Calculated properties

Task: estimate the DFT (r2SCAN) result for Cu at the Σ5 (310)[001] symmetric tilt grain boundary in fcc Ir (substituting for Ir, 1.07 solute atoms per nm²).
Answer: minimum Cu-Ir distance 2.74 Å, net Bader charge of the Cu solute atom 0.40 e and GB expansion along the plane normal, referenced to the clean GB -0.01 Å